Computed values

With MACE-MPA-0 (machine-learned potential), we obtain for MgZr3N (#47) a K0 of 93 GPa.
Calculations on Na2CuBi (#63) with SevenNet-0 (machine-learned potential) yield a K0 of 22 GPa.
Calculations on Sc5Y3N8 (#99) with GGA-PBEsol yield a K0 of 184 GPa.
Calculations on BaGaAlS4 (P4/nbm) with GGA-PBEsol yield a K0 of 35 GPa.
Calculations on Zn2Ge2Bi3As (C2) with GGA-PBEsol yield a K0 of 48 GPa.
With GGA-PBEsol, we obtain for Rb2Ga2SiGe (#187) a K0 of 33 GPa.
With GGA-PBEsol, we obtain for YZn6Sb (#123) a K0 of 69 GPa.
Calculations on Mg2Cd4S3Se3 (#8) with MACE-MPA-0 (machine-learned potential) yield a K0 of 62 GPa.
With SevenNet-l3i5 (machine-learned potential), we obtain for WRu5Al4 (#123) a K0 of 172 GPa.
Calculations on AgCoP (F-43m) with GGA-PBEsol yield a K0 of 151 GPa.
Calculations on CoAl5 (I4/mcm) with SevenNet-l3i5 (machine-learned potential) yield a K0 of 95 GPa.
With MACE-MPA-0 (machine-learned potential), we obtain for Zr2Ag2GaAl (#187) a K0 of 101 GPa.
With PET-MAD-S 1.6 (machine-learned potential), we obtain for BaMgHg2Al2 (#164) a K0 of 53 GPa.
With GFN1-xTB (tight binding), we obtain for SnSi5 (#156) a K0 of 76 GPa.
Calculations on Li2LaGaO4 (#121) with HSEsol yield a K0 of 127 GPa.
With HSE, we obtain for LaYAuZn (F-43m) a K0 of 66 GPa.